Compound  System  Method  Remark  Maximum stable charge state, q$_{max}$ [e]
yttrium aluminum garnet (Y$_{3}$Al$_{5}$O$_{12}$)  B$_{\mathrm{Y}}$ defect  DD-RSH-CAM  a further charge may be stable  1